Simulation summary

[a mean-field microkinetic model on r²SCAN+rVV10//rev-vdW-DF2 (worse than guessing on published processes)] thermal MoI4–SiH3CH3 ALD cycle for MoSi2 on the Mo/Si-terminated (110) face of tetragonal MoSi2, doses: 10 Pa for 2 s then 100 Pa for 10 s, with 5 s purges (remark: this model missed its lab check; growth from the precursor alone may be false; saturation is unsure, as dense layers rebuild the surface; no growth of MoSi2, with solid C favoured; that may be false, as this functional puts deposition too far uphill): net areal density of Mo atoms added per cycle at 400 °C = 0.00 atoms/nm², net areal density of Si atoms added per cycle at 400 °C = 0.00 atoms/nm²
[a mean-field microkinetic model on RPBE//rev-vdW-DF2 (worse than guessing on published processes)] three-step thermal Mo ALD (Mo(acac)3 → NH3 → H2) on Mo(110), doses: 10 Pa for 2 s then 100 Pa for 10 s then 100 Pa for 10 s, with 5 s purges, acac: acetylacetonate (remark: this model missed its lab check; the precursor already loosens a ligand as it lands; the model has no sink for the precursor's carbon, so any that stays limits growth; no growth of Mo, with solid C favoured; that may be false, as this functional puts deposition too far uphill): net areal density of Mo atoms added per cycle at 200 °C = 0.00 atoms/nm²
[a mean-field microkinetic model on rev-vdW-DF2 (worse than guessing on published processes)] thermal ALD process for Mo5Si3 with MoF6 as the first precursor and Si3H8 as the second reactant on Si-terminated Mo5Si3(110), doses: 10 Pa for 2 s then 100 Pa for 10 s, with 5 s purges (remark: this model missed its lab check; some by-products' volatility is assumed; saturation is unsure, as dense layers rebuild the surface; self-limited growth, off the film's composition; the amount may depend on the film's assumed reach): net areal density of Mo atoms added per cycle at 300 °C = 14 atoms/nm², net areal density of Si atoms added per cycle at 300 °C = 29 atoms/nm², net areal density of Mo atoms added per cycle at 400 °C = 10 atoms/nm², net areal density of Si atoms added per cycle at 400 °C = 20 atoms/nm²